Computed values

DFT (LDA) run on Cl6MgMn2 (C2/m) (remark: not the ground state) finished: mean electron mass = 1.83 electron masses
DFT-r2SCAN run on GeSn (Cm) finished: volume = 29 Å³ per atom
r2SCAN+rVV10 run on perovskite LuMnO3, Pb at the Mn position (PbMn), 12.5% Pb doping finished: net spin moment of the cell = 27 μB, largest spin moment on one atom = 3.473 μB
BEEF-vdW run on (100) CoSi2WZr surface (I-4m2), 5.6 Å thick finished: work function = 4.7 eV
DFT (LDA) run on (11-20) N2SbU2 surface (P-3m1), 7.6 Å thick finished: net moment = 0.5 μB per atom
DFT-HSE06 run on Ge5Si7 (Pmm2) finished: lattice constant a = 3.915 Å, lattice constant b = 3.916 Å, lattice constant c = 16.57 Å
DFT-PBEsol run on Ga3Mg2Pd2, (001)-oriented slab, thickness: approx. 12 Å, indexing: ordered cell, substitution: Zn for outermost Ga finished: work function = 4.0 eV
DFT-r2SCAN run on CoHfRh2 (P4/mmm), neutral Co antisite on the Hf site (CoHf), 32 atoms per supercell finished: density of states within about 0.4 eV of the Fermi level = 0.662 states/eV per atom, spin polarisation near the Fermi level = -41.39 %, net spin moment of the cell = 23.33 μB, largest spin moment on one atom = 2.296 μB
DFT-r2SCAN run on Sr2IrCu3Ga4 (P-4m2) finished: density of states within about 0.4 eV of the Fermi level = 0.463 states/eV per atom
PET-OMat-S+D3(BJ) (machine-learned potential) run on Hg2MgSSeTe (P1) finished: bulk modulus = 46 GPa
DFT-PBEsol run on Mo3PtSe4Te4 (R3m) finished: calculated band gap = 0.0 eV
r2SCAN+rVV10 run on CuNb6Ni (I4/mmm) finished: density of states within about 0.2 eV of the Fermi level = 0.990 states/eV per atom